Simulation summary

β-Si3N4(10-10) slab, initially clean, following replacement of nitrogen by bromine (1.5 N nm⁻², 3 Br for each), in-plane supercell area: 1.32 nm2
functional: HSE06//r2SCAN+rVV10
remark: a rebuilt layer, which a real surface needn't reach
ΔV_vac relative to the unmodified surface, referenced to the bulk-like potential in the slab interior: -0.09 eV

α-quartz SiO2(10-10) with 7.6 vicinal silanols per nm², after adsorbing 1.5 HF per nm², in-plane supercell area: 1.31 nm2
functional: HSE06//r2SCAN+rVV10
ΔV_vac relative to the unmodified surface, referenced to the bulk-like potential in the slab interior: 0.05 eV

initially bare GaN(10-10), after replacing 1.0 N per nm² by 3 F each, 0.99 nm² cell
functional: RPBE//r2SCAN+rVV10
ΔV_vac relative to the unmodified surface, referenced to the bulk-like potential in the slab interior: 1.26 eV

initially bare α-Al2O3(1-102), after replacing 6.6 O per nm² by S, in-plane supercell area: 1.22 nm2
functional: rev-vdW-DF2//r2SCAN+rVV10
remark: a rebuilt layer, which a real surface needn't reach
ΔV_vac relative to the unmodified surface, referenced to the bulk-like potential in the slab interior: 1.39 eV

H-terminated Ge(110) (one H per top Ge) with 0.7 O per nm² adsorbed, in-plane supercell area: 1.36 nm2
functional: rev-vdW-DF2//r2SCAN+rVV10
remark: r2SCAN+rVV10 missed its lab check on level shifts
ΔV_vac relative to the unmodified surface, referenced to the bulk-like potential in the slab interior: 0.16 eV

initially bare tetragonal SrTiO3(001), TiO2-ended, after adsorbing 5.0 HF per nm², 1.21 nm² cell
functional: r2SCAN+rVV10
remark: a rebuilt layer, which a real surface needn't reach
ΔV_vac relative to the unmodified surface, referenced to the bulk-like potential in the slab interior: 0.38 eV